Simulation summary

Compound; Space group; Case; Theory; Remark; Result
bixbyite In2O3; Ia-3; vacancy of In next to a vacancy of O, on the In site with 6 O neighbours at a mean 2.19 Å, net spin 2 μB at charge +3 and 1 μB at charge +2; r²SCAN; "the same atoms are lower as another defect; one charge would lose its carrier to a band; from an extrapolated curve; such barriers missed their lab check, and real ones can be far lower"; "classical thermal barrier for electron capture from the 1D configuration-coordinate model, starting charge state +3 0.45 eV; Marcus-theory energy barrier to electron capture, initial charge +3 0.73 eV"
ordered Hf0.5Zr0.5O2; No. 7; complex formed by a substitutional Ga impurity at the Hf site and an O vacancy, at an O site coordinated by 2 Hf and 1 Zr (mean distance 2.11 Å), magnetic moment 0 μB in charge state +1 and 1 μB in charge state 0, metastable configuration in charge state +1; HSE; "one charge is never the lowest (negative U); the host also self-traps holes; such barriers missed their lab check, and real ones can be far lower"; "Eb,p (classical, CC diagram, q = 0 before capture) 1.35 eV; Marcus hole-capture barrier, q = 0 1.50 eV"
4H-SiC; No. 186; complex formed by C on the Si site and a F interstitial defect, at the h site of Si, total magnetic moment 1 μ_B for q = 0 and 0 μ_B for q = -1, metastable configuration for q = -1; DD-r2SCAN; "one charge is never the lowest (negative U); the pair isn't bound at some charges; from an extrapolated curve; such barriers missed their lab check, and real ones can be far lower"; Eb,p (classical, CC diagram, q = -1 before capture) 0.82 eV
wurtzite ZnO; P63mc; N on O's site next to a vacancy of Zn, net spin 0 μB at charge +3 and 1 μB at charge +2, in a metastable form at charge +2; HSE; "it has rearranged away from the named sites; the same atoms are lower as another defect; one charge is never the lowest (negative U); from an extrapolated curve; such barriers missed their lab check, and real ones can be far lower"; "classical thermal barrier for electron capture from the 1D configuration-coordinate model, starting charge state +3 0.01 eV; Marcus-theory energy barrier to electron capture, initial charge +3 0.01 eV; Marcus hole-capture barrier, q = +2 0.00 eV"
monoclinic HfO2; P21/c; interstitial W, net spin 0 μB at charge +2 and 1 μB at charge +1; HISS; such barriers missed their lab check, and real ones can be far lower; "classical thermal barrier for electron capture from the 1D configuration-coordinate model, starting charge state +2 0.12 eV; Marcus-theory energy barrier to electron capture, initial charge +2 0.07 eV"
BN; F-43m; N on B's site, net spin 1 μB at charge -1 and 0 μB at charge -2, in a metastable form at charge -2; DD-r2SCAN; such barriers missed their lab check, and real ones can be far lower; "classical thermal barrier for electron capture from the 1D configuration-coordinate model, starting charge state -1 0.00 eV; Marcus-theory energy barrier to electron capture, initial charge -1 0.00 eV"
cubic Y2O3; Ia-3; Cu on Y's site, on the Y site with 6 O neighbours at a mean 2.28 Å, net spin 1 μB at charge -1 and 0 μB at charge -2; DD-r2SCAN; "it has rearranged away from the named sites; such barriers missed their lab check, and real ones can be far lower"; "classical thermal barrier for electron capture from the 1D configuration-coordinate model, starting charge state -1 0.12 eV; Marcus-theory energy barrier to electron capture, initial charge -1 0.07 eV"
monoclinic Ga2O3; -; complex formed by a substitutional Zr impurity at the Ga site and a Ga vacancy, on Ga bonded to 4 O at 1.84 Å on average and Ga bonded to 4 O at 1.84 Å on average, magnetization 2 μB per cell at charge +2 and 1 μB per cell at charge +1; r²SCAN; "the same atoms are lower as another defect; one charge is never the lowest (negative U); the spin is unsure; the pair isn't bound at some charges; one vibration describes it poorly; from an extrapolated curve; such barriers missed their lab check, and real ones can be far lower"; "classical thermal barrier for electron capture from the 1D configuration-coordinate model, starting charge state +2 0.05 eV; Marcus-theory energy barrier to electron capture, initial charge +2 0.15 eV"